Simulation summary

| compound | symmetry | functional | remark | result |
|---|---|---|---|---|
| Ca4RuIr3Ga2Si2 | Fmm2 | DFT (r2SCAN) | - | formation energy from the elements -0.7 eV/atom |
| cubic antiperovskite Sr3GeO | Pm-3m | hybrid DFT (HSE06) | - | lowest zone-center optical phonon frequency (negative if imaginary) 73.76 cm^-1 |
| Pb5HgSe4Te2 | P-6m2 | hybrid DFT (HSE06) | - | calculated smallest valence-to-conduction band gap at the same k-point 1.173 eV |
| Ge2Sn3 | R3m | GFN1-xTB (tight binding) | without LO-TO splitting | maximum zone-center phonon frequency (no LO-TO splitting) 242 cm^-1 |